DFT results

transition-state theory with Eckart tunneling on ωB97M-V//ωB97X-D3(BJ) predicts that the gas-phase insertion MoH2Cp2 + SiF2 → MoH(SiHF2)Cp2 (remark: this method missed its lab check on rates; part of the path wasn't followed, so the barrier may be higher; may be far slower at low pressure) has a log10 of the bimolecular rate constant in cm³/(molecule·s) at 100 °C (high-pressure limit) of -19.4, a log10 of the bimolecular rate constant in cm³/(molecule·s) at 200 °C (high-pressure limit) of -18.3, a log10 of the bimolecular rate constant in cm³/(molecule·s) at 300 °C (high-pressure limit) of -17.6 and a log10 of the bimolecular rate constant in cm³/(molecule·s) at 400 °C (high-pressure limit) of -17.1.

transition-state theory with Eckart tunneling on PW6B95-D3(BJ)//ωB97X-D3(BJ) predicts that the gas-phase ligand exchange Rh(cod)Cp + AlH3 → RhH(cod) + AlH2Cp (cod: 1,5-cyclooctadiene) (remark: not checked against measurements; in ωB97M-V at 300 °C it's limited by the products' separation, so only an upper bound; one step's saddle wasn't found in DFT) has a log10 of the bimolecular rate constant in cm³/(molecule·s) at 100 °C (high-pressure limit) of -23.0, a log10 of the bimolecular rate constant in cm³/(molecule·s) at 200 °C (high-pressure limit) of -19.6, a log10 of the bimolecular rate constant in cm³/(molecule·s) at 300 °C (high-pressure limit) of -17.4 and a log10 of the bimolecular rate constant in cm³/(molecule·s) at 400 °C (high-pressure limit) of -15.8.